Simulation summary

compound; symmetry; system; theory; result
MoO3; #191; -; r2SCAN; bulk modulus 176 GPa
C12H32CuLi2O18; #1; -; HSE06; sizes of the largest moments within atomic spheres (Cu) 0.73 μB
AlPt4Si3Sr2; #115; -; r2SCAN; "colour CIELAB (L*) 80; colour CIELAB (a*) 0.00; colour CIELAB (b*) 8; colour CIELAB (C*) 8"
C7H13Cl2N3O2; #4; -; r2SCAN+rVV10; distance to the next valence band 0.00 eV
AlO2Pt; #194; -; r2SCAN; "mean Bader charge (Pt) 0.44 e; mean Bader charge (Al) 2.59 e; mean Bader charge (O) -1.51 e"
Y3Au2Al7; Cmmm; -; r2SCAN; "electrons per atom (filled shells, Y 4d) 2.2; band centre from the Fermi level (filled shells, Y 4d) -2.19 eV; electrons per atom (filled shells, Au 5d) 9.5; band centre from the Fermi level (filled shells, Au 5d) -6.04 eV; electrons per atom (filled shells, Al 3p) 2.3; band centre from the Fermi level (filled shells, Al 3p) -3.06 eV"
Br6Cs2Cu2Rb; #12; -; r2SCAN+rVV10; volume 36.9 Å³/atom
YPt2GaGe; P4/nmm; -; r2SCAN; "states at the Fermi level per eV per atom of its element (Y 4d) 0.64; states at the Fermi level per eV per atom of its element (Pt 5d) 0.34; states at the Fermi level per eV per atom of its element (Ga 4s) 0.025; states at the Fermi level per eV per atom of its element (Ga 4p) 0.38; states at the Fermi level per eV per atom of its element (Ge 4s) 0.11; states at the Fermi level per eV per atom of its element (Ge 4p) 0.25"
LaNiPRhSb; #129; -; r2SCAN; volume 18.8 Å³/atom
InIr2Mg8; #8; -; r2SCAN; "nearest neighbours (Mg–Ir) 2.67 Å; nearest neighbours (Mg–Mg) 2.72 Å; nearest neighbours (Mg–In) 2.90 Å"
O9RuS3; #9; ruthenium-99 Mössbauer spectra; r2SCAN; "isomer shift against Ru metal (Ru) -0.83 mm/s; quadrupole coupling (Ru) -0.82 mm/s; field gradient Vzz (Ru) -10.6 ×10²¹ V/m²; field gradient's asymmetry (Ru) 0.26"
FeO3S; #62; -; r2SCAN+U; computed least direct gap 3.39 eV
Na3LiU2Se6; C2/m; -; r2SCAN+rVV10; "mean Bader basin volume (Na) 9.5 Å³; mean Bader basin volume (Li) 4.3 Å³; mean Bader basin volume (U) 20.6 Å³; mean Bader basin volume (Se) 37.7 Å³"
ZnMnSiO5; P-1; -; HSE06; computed least direct gap 3.35 eV
Na2O9SrV3; #14; -; r2SCAN+U; "mean field temperature 16 K; Curie Weiss temperature -16 K; magnon bandwidth 8.5 meV; fastest magnon speed 6.9 km/s; slowest magnon speed 0.38 km/s"
AgCs2F6Na; #225; -; r2SCAN; "energy above hull 0.0 meV/atom; cohesive energy 3.43 eV/atom; density 4.90 g/cm³"